| Crystal | Space group | Case | Functional | Remark | Result | experimental value |
|---|---|---|---|---|---|---|
| Cs2Rb2TlBr5 | C2 | - | PBEsol | - | Hill shear modulus 6.08 GPa; Hill Young's modulus EH 15.84 GPa; highest Γ-point phonon frequency of the simulation cell 95.55 cm^-1; mixing energy relative to Cs4TlBr5 and Rb4TlBr5 in the I4 structure 4.372 meV per atom; ν (Hill average) 0.302; longitudinal sound speed in the polycrystalline material 2.275 km s⁻¹ | - |
| BaZn2Al | R-3m | - | r2SCAN | - | density 4.882 g/cm³; average nearest-neighbor distance 2.833 angstrom; unit-cell parameter a 4.417 angstrom; c-axis length 17.82 angstrom; average nearest-neighbor distance at the 6-coordinate Zn site 2.688 angstrom | - |
| ScBiS | P4/nmm | - | r2SCAN | - | calculated energy band gap 0.0 eV | - |
| Sr2Bi2O7 | Imma | (010) in-plane biaxial strain of +0.5% | r2SCAN | without LO-TO splitting | highest-frequency Γ mode without LO–TO splitting 674 cm^-1 | - |
| GeTiO4 | Cc | (100) in-plane biaxial strain of +2% | r2SCAN | - | average nearest-neighbor distance 1.747 angstrom; minimum first-shell coordination distance d_min of O 1.733 angstrom; first-shell O bond distance (max.) 1.805 angstrom | - |
| purple plague (AuAl2) | - | - | r2SCAN | - | N(E) within ~0.2 eV of EF 0.294 states/eV per atom; avg. Fermi velocity vF 11.22 10⁵ m/s | - |
| Ca2AgCd | Fm-3m | - | PBEsol | - | electrical resistivity at 300 K 12 μΩ·cm | - |
| ZnMg4Se2Te3 | I-4m2 | - | r2SCAN | - | softest optical mode frequency at q = 0 (negative if unstable) 40.69 cm^-1 | - |
| AgMn2TlTe4 | I-42m | - | SevenNet-l3i5 (machine-learned potential) | - | average volume per atom 34 Å3/atom | - |
| ScW5 | Cmmm | - | HSE06 | - | θD^el 291.5 K | - |
| SrTa2O6 (strontium metatantalate) | P-31m | - | r²SCANh | - | calculated direct band gap 5.763 eV | SrTa2O6 (orthorhombic, Pnma): band gap 4.4 eV |
| Ta3AsP2 | P-6m2 | - | PBEsol | - | average volume per atom 16 Å3/atom | - |
| CuAu-ordered Ga2AsP | - | - | GFN1-xTB (tight binding) | - | mixing energy relative to GaP and GaAs in the F-43m structure -20.50 meV per atom | - |
| CdHfN2 | R-3m | - | PBEsol | - | softest optical mode frequency at q = 0 (negative if unstable) 64.40 cm^-1; mean clamped-ion dielectric constant 9.483; long-wavelength refractive index n∞ averaged over polarisation directions 3.079; ne − no -0.213 | - |
| Sb6WO12 | R-3 | - | PBEsol | doubtful | electron effective mass m* 0.96 m0 | - |
| Zr4Rh4Bi3Sb | P-43m | - | PBEsol | doubtful | mean clamped-ion dielectric constant 18.12; long-wavelength refractive index n∞ averaged over polarisation directions 4.257 | - |
| AsO | P-1 | - | HSE06+D3(BJ) | - | calculated energy band gap 0.0 eV | - |
| Cd2Sn2AsP2Sb | C2 | - | HSE06 | - | electron effective mass m* 0.04 m0 | - |
| Ir2Cu2Ni | C2/m | - | PET-OMat-S (machine-learned potential) | - | Hill shear modulus 101.3 GPa; Hill Young's modulus EH 262.9 GPa; ν (Hill average) 0.298; longitudinal sound speed in the polycrystalline material 4.916 km s⁻¹; vt (polycrystal) 2.638 km s⁻¹; θD^el 372.9 K | - |
| InGa2AsSb2 | P3m1 | (0001) in-plane biaxial strain of -3.6%, no out-of-plane cell relaxation | PBEsol | - | N(E) within ~0.2 eV of EF 0.106 states/eV per atom; strain energy 30.32 meV per atom; mean in-plane stress σ∥ (positive = tensile) -5.056 GPa | - |
| Nb3CuAg | I4mm | - | MS1 | - | N(E) within ~0.4 eV of EF 0.598 states/eV per atom | - |
| YScPdZn | Amm2 | - | LDA | doubtful: it includes the strain energy of another functional's geometry | formation energy from the elements -0.6 eV/atom | - |
| MgIrGa | I4mm | - | PET-OMat-S (machine-learned potential) | - | softest optical mode frequency at q = 0 (negative if unstable) 158.9 cm^-1 | - |
| Pb3SnSTe3 | R3m | - | PBEsol | - | calculated direct band gap 0.337 eV | - |
| MoSSe | Cm | +2.25% biaxial strain in the (100) plane | GFN1-xTB (tight binding) | doubtful: it relaxed to a cell whose proportions differ from the given one's by over 8% | calculated direct band gap 1.091 eV | - |
| Cd4SSe3 | R-3m | - | r2SCAN | doubtful: the gap is so narrow that the bands may be crossed or inverted | calculated energy band gap 0.1 eV | - |
| AlB7P8 | P3m1 | - | PET-OMat-S (machine-learned potential) | - | orientation-averaged phonon thermal conductivity at room temperature 106.1 W/(m K); lattice thermal conductivity κ⊥ (normal to c) at room temperature 108.7 W/(m K); phonon thermal conductivity along the c-axis at room temperature 100.8 W/(m K); κl,avg (300 K, no isotope scattering) 108.4 W/(m K) | - |
| InGa2P3 | Pmm2 | keeping the InGa2As3 lattice | r2SCAN | - | average nearest-neighbor distance 2.483 angstrom; average nearest-neighbor distance at the 4-coordinate P site 2.519 angstrom | - |
| LiSrP | P63/mmc | - | HSE06 | - | calculated energy band gap 2.1 eV | - |
| CsRbSF6 | P3m1 | - | LDA | - | calculated direct band gap 4.300 eV | - |
| ZnCdGeSiAs4 | I-4 | - | r²SCAN+rVV10 | - | N(E) within ~0.4 eV of EF 0.102 states/eV per atom | - |
| Na2HgSnS3Te | Cm | - | PBEsol | without LO-TO splitting | highest-frequency Γ mode without LO–TO splitting 335 cm^-1 | - |